Computed values

The reaction [C5H7O2]* + Zr(NMe2)4 → NMe2* + [C5H7O2]Zr(NMe2)3* (Zr(NMe2)4 = tetrakis(dimethylamido)zirconium) at a full inhibitor layer of acetylacetone (enol) (bound by Hacac → C5H7O2* + ½ H2; 3.4 per nm²) on clean TiN (100) facet (supercell area 1.78 nm², p$_{gas}$ = 10 Pa) was studied in transition-state theory on optB88-vdW//r²SCAN+rVV10 (remark: not checked against measurements; from a constrained structure, not a true saddle; with estimated vibrations), where its log10 of the probability of reaction per gas-surface collision at 250 °C equals -42.9.